Computed values

## PbCd3Se3Te (Pmm2), -1.5% biaxial strain in the (010) plane
r²SCAN+rVV10 results
V/N: 32.1 Å³ per atom

## In₂Al₂N₃As (Cmm2)
LDA (VWN) results
calculated bandgap energy: 0.00 eV